- monoclinic Sr$_{12}$LaLu$_{23}$O$_{48}$ in Cm, no. 8: DFT-r2SCAN volume 14.2 Å^3/atom
- SrLaNi8B2 in P6/mmm, #191, Ga at an interstitial site: DFT-r2SCAN (remark: with one Ni atom pushed out of its site, with the framework broken) binding energy for single-Ga insertion -0.32 eV
- PbC2O4 in P-1: DD-RSH-CAM with spin-orbit coupling computed E$_{g}$ 5.68 eV
- orthorhombic NbPdB in Cmcm, no. 63: DFT-r2SCAN volume 12.5 Å^3/atom